DFT results

| crystal | symmetry | system | method | remark | change in the rigid work of separation per Hf atom (from the pure crystal's) [eV] | peak traction (in rigid separation, estimated at PBEsol's peak opening) [GPa] | relative change in the peak traction (from the pure crystal's, estimated at PBEsol's peak opening) [%] |
|---|---|---|---|---|---|---|---|
| Co | P6$_3$/mmc | (0001) cleavage through a layer of substitutional Hf on Co sites, Hf areal density 4.78 nm⁻², i.e. 1 per 4 in-plane primitive cells, uncharged cell, interlayer spacing 1.98 Å at the cut | r²SCAN+rVV10 on rescaled PBEsol geometries | not checked against measurements | -0.20 | 34.0 | -7.8 |